crystal  space group  theory  shear modulus (Hill average) [GPa]  Young's modulus (Hill average) [GPa]  Poisson's ratio (Hill average)  longitudinal speed of sound in a polycrystal [km/s]  transverse speed of sound in a polycrystal [km/s]  elastic Debye temperature [K]
Mg₂Hg₂STe₃  Pmm2, #25  MACE-MPA-0 (machine-learned potential)  14.23  37.83  0.329  3.216  1.623  168.5